First-principles data

a single Pd adatom on Ru(10-10) by PBEsol (remark: the same calculation in r2SCAN+rVV10 missed its lab check on barriers) -> hopping diffusion barrier in the easiest direction 0.335 eV, hopping diffusion barrier in the second easiest direction 1.217 eV
lone Fe ad-atom directly on ZrN(100), with no layer in between by RPBE (remark: the same calculation in r2SCAN+rVV10 missed its lab check on barriers; the program warned about an electronic state) -> hopping diffusion barrier in the easiest direction 0.778 eV
isolated W_ad on Ag(111) (biaxial tension, ε = 3%) by PBEsol (remark: not checked against measurements) -> hopping diffusion barrier in the easiest direction 0.022 eV
isolated Co adatom on Al(111) with 25% Mn in the top layer by r2SCAN+rVV10 (remark: not checked against measurements; the adatom is metastable, as it's lower once it enters or rearranges the surface; the adatom is partly embedded, or the surface buckles under it; functionals disagree on its spin; the added element's arrangement is assumed) -> hopping diffusion barrier in the easiest direction 0.502 eV, barrier for exchange with a surface atom 0.186 eV
isolated Ga atom on the clean (101) surface of anatase-phase TiO2 by HSE06//r2SCAN+rVV10 (remark: the same calculation in r2SCAN+rVV10 missed its lab check on barriers; the program warned about an electronic state) -> hopping diffusion barrier in the easiest direction 0.260 eV
individual Na adatom on the (2×1) reconstruction of Ge(100) with all dimer atoms singly H-terminated by rev-vdW-DF2 (remark: the same calculation in r2SCAN+rVV10 missed its lab check on barriers; it lies within the top layers, so is no ordinary adatom) -> hopping diffusion barrier in the easiest direction 0.057 eV, hopping diffusion barrier in the second easiest direction 0.325 eV
a single Os adatom on bare β-Si3N4(0001) by HSE06//r2SCAN+rVV10 (remark: the same calculation in r2SCAN+rVV10 missed its lab check on barriers; the surface is metastable, as it has a lower form) -> hopping diffusion barrier in the easiest direction 2.866 eV
isolated Ti_ad on Ir(111) (biaxial tension, ε = 3%) by PBEsol (remark: not checked against measurements) -> hopping diffusion barrier in the easiest direction 0.454 eV
a single W adatom on two layers of pseudomorphic Zn on Cu(111) by RPBE (remark: not checked against measurements; the adatom is metastable, as it's lower once it enters or rearranges the surface; functionals disagree on its spin; the added element's arrangement is assumed) -> hopping diffusion barrier in the easiest direction 0.907 eV
a single W adatom on monolayer h-BN under 1.5% of biaxial tension by rev-vdW-DF2 (remark: the same calculation in r2SCAN+rVV10 missed its lab check on barriers; the saddle is unconfirmed; assumes that the spin changes freely along the path; functionals disagree on its spin) -> hopping diffusion barrier in the easiest direction 0.067 eV
Co/Ir(2 ML)/Rh(111) (single adatom, pseudomorphic film) by r2SCAN+rVV10 (remark: not checked against measurements; the program warned about an electronic state; the slab's magnetism may be an artefact; the added element's arrangement is assumed) -> hopping diffusion barrier in the easiest direction 0.193 eV
single Zn adatom on one-layer WS2 by rev-vdW-DF2 (remark: the same calculation in r2SCAN+rVV10 missed its lab check on barriers) -> hopping diffusion barrier in the easiest direction 0.009 eV
individual Sb adatom on the (2×1) reconstruction of Si(100) with all dimer atoms singly Cl-terminated by r2SCAN+rVV10 (remark: this method missed its lab check on barriers; the adatom is metastable, as it's lower once it enters or rearranges the surface) -> hopping diffusion barrier in the easiest direction 0.035 eV, hopping diffusion barrier in the second easiest direction 0.044 eV
tantalum adatom on hafnium (0001) by r2SCAN+rVV10 (remark: this method missed its lab check on barriers; the slab's magnetism may be an artefact) -> hopping diffusion barrier in the easiest direction 0.078 eV
single Pt atom adsorbed on clean WC(0001) with W as the outermost layer by r2SCAN+rVV10 (remark: this method missed its lab check on barriers) -> hopping diffusion barrier in the easiest direction 0.709 eV
a single Si adatom on Pt(100) by RPBE (remark: the same calculation in r2SCAN+rVV10 missed its lab check on barriers) -> hopping diffusion barrier in the easiest direction 1.458 eV